HfV3S6 [R-3] by r2SCAN-L (remark: doubtful: it includes the strain energy of another functional's geometry) -> formation energy from the elements -1.09 eV per atom
MgVGe [P4/nmm, no. 129] by SevenNet-l3i5 (machine-learned potential) -> formation energy from the elements -0.20 eV per atom
Al2GaBAs4 [Pmm2] by HSE06 -> formation energy from the elements -0.33 eV per atom
Rh4Pt [I4/m] by PBEsol -> formation energy from the elements -0.02 eV per atom